First-principles data

Formula  Space group  Case  Method  Remark  Result
AlNb$_{4}$C$_{2}$P  P-6m2  -  r2SCAN  -  unit-cell edge length a 3.211 Å; unit-cell edge length c 12.69 Å; crystallographic density D$_{x}$ 6.647 g/cm3; ⟨d$_{NN}$⟩ 2.327 Å; minimum nearest-neighbour distance 2.182 Å
SnInSb  P6$_{3}$mc  $\mathrm{Mg_{In}}$ defect, with 25% magnesium  r2SCAN  -  unit-cell edge length a 4.292 Å; unit-cell edge length c 11.08 Å; mean dopant-site bond length (CN = 6) 3.072 Å; change in average atomic volume -1.559 %
Au$_{2}$Pd$_{3}$Cr  C2/m  $\mathrm{W_{Cr}}$ defect, 1/6 substitution  r2SCAN  not the ground state  unit-cell edge length a 4.056 Å; unit cell dimension b 12.19 Å; unit-cell edge length c 7.638 Å; mean dopant-site bond length (CN = 12) 2.747 Å; change in average atomic volume 0.188 %
cubic perovskite MoBaO$_{3}$  Pm-3m  $\mathrm{Nb_{Ba}}$ defect, 1/8 substitution  r2SCAN  doubtful: the cell's symmetry or starting geometry may have kept it from a lower structure  unit-cell edge length a 4.019 Å; mean dopant-site bond length (CN = 12) 2.762 Å; change in average atomic volume -1.398 %
CaSrNI  R3m  $\mathrm{Bi_{Ca}}$ defect, 1/7 substitution  r2SCAN  -  unit-cell edge length a 3.915 Å; unit-cell edge length c 22.74 Å; mean dopant-site bond length (CN = 3) 2.488 Å; change in average atomic volume 1.261 %
Mo$_{2}$W$_{3}$Ta  P4/mmm  -  r2SCAN  -  unit-cell edge length a 3.181 Å; unit-cell edge length c 9.557 Å; crystallographic density D$_{x}$ 15.88 g/cm3; ⟨d$_{NN}$⟩ 2.744 Å; mean W–neighbor distance (8 nearest neighbors) 2.746 Å
Mo3NiB3  Cmcm  Ta substituting for Mo (15-fold site), 1 in 18  r2SCAN  -  unit-cell edge length a 3.183 Å; unit cell dimension b 8.422 Å; unit-cell edge length c 10.74 Å; mean dopant-site bond length (CN = 15) 2.615 Å; change in average atomic volume 0.416 %
In6P2As3Sb  Pmm2  -  r2SCAN  -  unit-cell edge length a 4.321 Å; unit cell dimension b 13.01 Å; unit-cell edge length c 6.103 Å; crystallographic density D$_{x}$ 5.312 g/cm3; ⟨d$_{NN}$⟩ 2.613 Å; mean In–neighbor distance (4 nearest neighbors) 2.651 Å
SnGa$_{3}$Ag$_{12}$  P4/mmm  $\mathrm{Li_{Ga}}$ defect (site 2 of 2), 1/6 substitution  r2SCAN  doubtful: the k-mesh, or the interpolation on it, may be too coarse  unit-cell edge length a 4.125 Å; unit-cell edge length c 16.34 Å
SnMgPAs  I2$_{1}$2$_{1}$2$_{1}$  $\mathrm{Ge_{As}}$ defect, 1/8 substitution  r2SCAN  -  unit-cell edge length a 5.989 Å; unit cell dimension b 6.008 Å; unit-cell edge length c 11.74 Å; mean dopant-site bond length (CN = 4) 2.664 Å; change in average atomic volume 0.422 %
VHf3NbC5  -  (010) film, about 9 Å thick (on the ordered crystal's own axes)  PBEsol  -  unit-cell edge length a 3.177 Å; unit cell dimension b 15.83 Å; ⟨d$_{NN}$⟩ 2.167 Å; thickness excluding van der Waals radii 6.871 Å
ordered Sn$_{0.5}$GeSi$_{1.5}$N$_{4}$  Pm  $\mathrm{Cr_{Ge}}$ defect (site 1 of 2), 1/4 substitution  r2SCAN  -  unit-cell edge length a 7.881 Å; unit cell dimension b 3.044 Å; unit-cell edge length c 8.006 Å; mean dopant-site bond length (CN = 4) 1.850 Å; change in average atomic volume 0.438 %